At the DFT-PBEsol level, the band of the antisymmetric N-C stretch of CH3 bonded to N (mixed with the rock of CH3 bonded to N; the 3rd highest in wavenumber of 3 such; 2 modes per cell) at the reacting site after the step Ti(NMe2)4 → Ti(NMe2)3* + NMe2* on bare Ru(0001) (1.0 nm² cell) (remark: the product may have lower forms) shows a d$_{avg}$ of the bonds involved in the stretching mode of 1.456 Å. At the DFT-PBEsol level, the band of the Si-O stretch of O bonded to Ru and Si (one mode per cell) at the reacting site before the step O-Ru(C5H5)* + HCOOH → O-Ru(O2CH)* + CpH (earlier: RuCp2 binds at O-H and loses Cp as CpH) on α-cristobalite SiO$_{2}$(101) with a single-silanol density of 4.9 nm⁻² (supercell cross-section 1.6 nm²) shows a d$_{avg}$ of the bonds involved in the stretching mode of 1.605 Å. According to rev-vdW-DF2, the band of the N-C stretch of CH3 bonded to N (mixed with the C-C stretch of CH3 bonded to C; rock of CH3 bonded to C; one mode per cell) at the reacting site after the step Ge-H* + Hf(NEtMe)4 → Ge-NEtMe* + HfH(NEtMe)3 on Ge(100)-(2×1)-H phase with all dimers doubly occupied as H–Ge–Ge–H (supercell cross-section 1.3 nm²) (remark: the product may have lower forms) has a d$_{avg}$ of the bonds involved in the stretching mode of 1.460 Å. According to DFT-PBEsol, the band of the Hf-O stretch of O bonded to Hf and two Zn (mixed with the symmetric Zn-O stretch of O bonded to Hf and two Zn; one mode per cell) at the reacting site after the step O-H* + O-HfCl3* → (O)2HfCl2* + HCl (earlier: HfCl4 binds at O-H and loses Cl as HCl) on amorphous InGaZnO$_{4}$ surface with 6.9 OH groups per nm² (supercell cross-section 1.2 nm²) (remark: one small patch, and a learned potential made the glass; the product may have lower forms) has a d$_{avg}$ of the bonds involved in the stretching mode of 1.938 Å. At the r2SCAN+rVV10 level, the band of the O-H stretch of hydrogen-bonded OH bonded to two Al (one mode per cell) at the reacting site after the step O-H* + SiH3(NSi2H6) → O-SiH3* + disilazane on hydroxylated α-Al$_{2}$O$_{3}$(0001) slab bearing 15.3 bridging OH per square nanometer of surface (supercell cross-section 1.4 nm²) (remark: the product may have lower forms) shows a d$_{avg}$ of the bonds involved in the stretching mode of 0.960 Å, a bond-projected interatomic force constant in Cartesian coordinates of 48.7 eV/Å² and a hydrogen-bond length from H to H of 1.77 Å. At the r2SCAN+rVV10 level, the band of the symmetric Mo-F stretch of F bonded to three Mo (2 modes per cell) at the reacting site after the step WF5* → WF4* + F* (earlier: WF6 dissociates at its bond to F) on adsorbate-free Mo(110) (supercell cross-section 1.1 nm²) (remark: other bonds also changed, which the equation doesn't show; the product may have lower forms) shows a d$_{avg}$ of the bonds involved in the stretching mode of 2.179 Å and a bond-projected interatomic force constant in Cartesian coordinates of 5.7 eV/Å². At the rev-vdW-DF2 level, the band of the C-C stretch of CH3 bonded to C (mixed with the N-C stretch of CH2 bonded to C and N; the 3rd highest in wavenumber of 3 such; 2 modes per cell) at the reacting site after the step Si-H* + Hf(NEtMe)4 → Si-Hf(NEtMe)3* + HNEtMe on Si(100)-(2×1)-H phase with all dimers doubly occupied as H–Si–Si–H (supercell cross-section 1.2 nm²) (remark: the product may have lower forms) shows a d$_{avg}$ of the bonds involved in the stretching mode of 1.531 Å. According to r2SCAN+rVV10, the band of the O-H stretch of OH bonded to Hf (one mode per cell) at the reacting site before the step O-H* + Si2Cl6 → O-Si(SiCl3)Cl2* + HCl (SiCl3 = trichlorosilyl) on OH-covered monoclinic HfO$_{2}$($\bar{1}$11) (2.3 terminal OH nm⁻², 2.3 bridging OH nm⁻²) (supercell cross-section 1.3 nm²) has a d$_{avg}$ of the bonds involved in the stretching mode of 0.961 Å and a bond-projected interatomic force constant in Cartesian coordinates of 49.7 eV/Å². At the rev-vdW-DF2 level, the band of the Si-N stretch of NH2 bonded to Si (3 modes per cell) at the reacting site before the step N-H* + Mo(NtBu)2(NMe2)2 → N-Mo(NtBu)2(NMe2)* + HNMe2 on (0001) surface of β-Si$_{3}$N$_{4}$ bearing 6.0 NH$_{2}$ and 6.0 NH per square nanometer (supercell cross-section 1.5 nm²) shows a d$_{avg}$ of the bonds involved in the stretching mode of 1.741 Å.